Calculated properties

crystal  symmetry  system  method  density of states within about 0.4 eV of the Fermi energy [states/eV per atom]
BaCa<sub>3</sub>Sr<sub>2</sub>  P4/mmm  -  MS1  1.394
Al<sub>5</sub>Co<sub>2</sub>  P6<sub>3</sub>/mmc  -  WC  0.282
ordered PtSe<sub>1.2</sub>Te<sub>0.8</sub>  P-1  -  BEEF-vdW  0.356
Si<sub>8</sub>Ti<sub>2</sub>VZr  Amm2  -  r²SCAN+rVV10+SOC  0.363
UNi4Zn  F-43m  neutral V_Ni, 24 atoms/cell  PBEsol+SOC  1.242
Ti5TaIr2  P-4m2  neutral Ti-on-Ta antisite, 32-atom cell  HSE12s  0.848
O<sub>6</sub>SrTa<sub>3</sub>  R3m  neutral Ta monovacancy, 50-atom simulation cell  BLYP  0.364
PTeY<sub>2</sub>  R-3m  neutral P monovacancy, 28-atom simulation cell  r²SCAN+SOC  0.380